Computed values

DFT-PBE gives high quartz (silicon(IV) oxide) a ΔE (vs. P1 phase) of -28.29 meV/atom.